Crystal; Space group; System; Method; Remark; Result
TaNbAgF12; P1; -; SG4; -; average DOS within approximately ±0.4 eV of the Fermi level 0.214 states/eV per atom
Au9Cu; P2/m; -; MS-B86bl; -; computed band gap 0.00 eV
SrMgZn2Ge2; -; slab model of the (11-20) surface, ≈9-Å-thick layer with the outermost Zn substituted by Cd, indices in the ordered crystal's lattice basis; DFT-PBEsol; doubtful; workfunction 3.48 eV
InGa2Al3Sb6; Cm; -; DFT-HSE06; -; "computed max. energy gap near E_F 1.039 eV; computed E_gap (HOMO-LUMO) 1.039 eV"
Sc4Au3Sn; R-3m; -; MS-B86bl; -; average DOS within approximately ±0.4 eV of the Fermi level 0.656 states/eV per atom
D022 TaPd3; I4/mmm; Re substituting for Pd (site 2 of 2), 16.7% Re; DFT-HSE06; -; average DOS within approximately ±0.4 eV of the Fermi level 0.603 states/eV per atom
V4Cr3Ga; P4/mmm; neutral chromium-on-gallium antisite defect (Cr_Ga), cell size N_atoms = 32; r2SCAN+rVV10; -; average DOS within approximately ±0.4 eV of the Fermi level 0.879 states/eV per atom
K2PtI4; P4/mmm; -; DFT-PBEsol; -; "stiffness matrix element C33 15.98 GPa; stiffness matrix element C44 4.39 GPa; maximum zone-centre vibrational frequency of the computational cell 190.4 cm-1; Poisson's ratio ν_H in the Hill approximation 0.273; longitudinal acoustic velocity (polycrystalline average) 1.942 km/s; S-wave velocity of the polycrystalline material 1.085 km/s"
Ti4Ni4Ge3Si; Pm; Au substituting for Ni (site 1 of 4), 1 in 8; r2SCAN+rVV10; -; average DOS within approximately ±0.4 eV of the Fermi level 0.536 states/eV per atom
Ag2Cr2SiS6; C2/m; -; WC; not the ground state; magnetic moment per atom 0.55 μB/atom
HfTa5Mo4; P4/mmm; -; SevenNet-l3i5 (machine-learned potential); -; "stiffness matrix element C44 39.82 GPa; Poisson's ratio ν_H in the Hill approximation 0.405; longitudinal acoustic velocity (polycrystalline average) 4.186 km/s; S-wave velocity of the polycrystalline material 1.670 km/s; Θ_D (elastic) 216.6 K"
Ga2Al3As3Sb2; Imm2; -; DFT-PBEsol; -; computed band gap 0.67 eV
MnPd5; C2/m; -; DFT-PBEsol; not the ground state; "average DOS within approximately ±0.4 eV of the Fermi level 1.181 states/eV per atom; spin polarization P close to the Fermi level 20.56 %; G_VRH 59.94 GPa; isotropic Young's modulus in the Voigt–Reuss–Hill (VRH) scheme 162.4 GPa; maximum zone-centre vibrational frequency of the computational cell 233.4 cm-1; maximum local spin moment 3.957 Bohr magnetons"
calcium manganese pyrophosphate; P-1; -; DFT-r2SCAN; -; maximum local spin moment 4.590 Bohr magnetons
PbMn2Cl6; P-31m; -; HSE12s; -; magnetic moment per atom 1.11 μB/atom
MgRhCo2C; Pmmm; lithium substitutional on magnesium (LiMg), 1 out of 6; DFT-PBEsol; -; "average DOS within approximately ±0.4 eV of the Fermi level 0.825 states/eV per atom; spin polarization P close to the Fermi level -39.70 %; net spin magnetisation per cell 6.947 Bohr magnetons; maximum local spin moment 0.610 Bohr magnetons"
LiLa2FeO6; R-3; bromine substitutional on iron (BrFe), 1 out of 4; DFT-HSE06; "not the ground state; doubtful: it includes the strain energy of another functional's geometry"; substitution energy 6.83 eV
ScHf5C6; -; slab model of the (010) surface, thickness ≈ 10 Å, indexed as {110} in the underlying cubic cell, Ta substituted for the outermost Hf; DFT-PBEsol; -; "mean NN distance 2.197 angstrom; distance between the outermost atomic planes 8.092 angstrom; minimum distance d_min from a substitution site to any atom in the rest of the slab 2.083 angstrom"
Zr2Ti3Ge4; P2_1/c; (010) facet, 3.4 Å slab; r2SCAN+D3(BJ)-ATM; -; workfunction 3.46 eV
Sc5Sb4Bi; Immm; neutral scandium interstitial (Sc_i), cell size N_atoms = 30; DFT-r2SCAN; -; average DOS within approximately ±0.4 eV of the Fermi level 0.387 states/eV per atom
Ca2Pd4Ga3Si; P-4m2; platinum substitutional on palladium (PtPd) (site 1 of 3), Pt doping level: 12.5%; DFT-r2SCAN; -; "length of lattice vector a 4.194 angstrom; unit-cell parameter c 10.48 angstrom; avg. dopant–NN distance (4 neighbors) 2.511 angstrom; change in cell volume per atom 0.262 %"
rhombohedral antimony telluride; -; chromium substitutional on antimony (CrSb), 1 out of 14; rVV10; -; substitution energy 0.29 eV
Co7NiCu4; P3m1; -; MACE-MPA-0 (machine-learned potential); -; bulk modulus B 168 GPa
WRh7; Fm-3m; neutral vacancy on the rhodium sublattice (VRh) (next to 12 Rh), 32-site supercell, μ_Rh at the Rh-rich limit; r2SCAN-L; doubtful; ΔE_f 1.75 eV
PtNi3Ge2; P4mm; gallium substitutional on germanium (GaGe) (next to 5 Ni and 4 Pt), Ga doping level: 25%; DFT-HSE06; -; average DOS within approximately ±0.4 eV of the Fermi level 0.184 states/eV per atom
CdZn5SeTe5; Cm; neutral selenium interstitial (Se_i), cell size N_atoms = 36; DFT-PBEsol; -; max. displacement of host atoms 1.221 angstrom
BiSb2GaSe6; Cm; isolated sheet, layer number N = 1; HSEsol+SOC; -; computed band gap 0.88 eV
La2Rh3PtP4; C222; neutral vacancy on the lanthanum sublattice (VLa), cell size N_atoms = 30; DFT-PBEsol; -; average DOS within approximately ±0.4 eV of the Fermi level 0.558 states/eV per atom
Sr2ZnNAs; P2_1/m; (100) facet, 13.0 Å slab; DFT-HSE06; -; IP 2.49 eV
La6CoZn2; P-62m; neutral cobalt interstitial (Co_i), 27-atom simulation cell, with respect to the elemental phases; DFT (LDA); doubtful: it includes the strain energy of another functional's geometry; ΔE_f 0.38 eV
MgTiIrPt; I-4m2; -; DFT-r2SCAN; doubtful: the average over energy may be far from the value at the Fermi level itself, and can even change the other way; average DOS within approximately ±0.4 eV of the Fermi level 0.324 states/eV per atom
Ba4SbS2; P21/m; neutral Sb-on-S antisite, 28-atom cell; DFT-r2SCAN; -; "avg. 1NN radial relaxation around the defect (+ outward, − inward) 0.151 angstrom; max. displacement of host atoms 0.365 angstrom"